Calculated properties

ωB97M(2) with measured sublimation enthalpies run on reaction Rh(C2H4)2Cp(g) + 5 NH3(g) → Rh(s) + 2 C2H4(g) + 5 HCN(g) + 15/2 H2(g) (remark: the same calculation in ωB97M-V missed its lab check) finished: reaction enthalpy at 298 K = 8.50 eV
CCSD(T) with measured sublimation enthalpies run on reaction 1/3 AlH3(N(CH3)3)(g) + 1/4 [CuCl]4(g) → Cu(s) + 1/3 AlCl3(g) + 1/3 N(CH3)3(g) + 1/2 H2(g) finished: reaction enthalpy at 298 K = -0.79 eV
CCSD(T) with measured sublimation enthalpies and rev-vdW-DF2's formation energy of the solid run on reaction Ni(acac)2(g) + 1/2 Si2H6(g) → NiSi(s) + 2 Hacac(g) + 1/2 H2(g), Hacac: acetylacetone (enol), acac: acetylacetonate finished: reaction enthalpy at 298 K = -1.51 eV
CCSD(T) with measured sublimation enthalpies run on the reaction MoH2Cp2(g) + 26/3 O3(g) → Mo(s) + 10 CO2(g) + 6 H2O(g) finished: reaction enthalpy at 298 K = -71.93 eV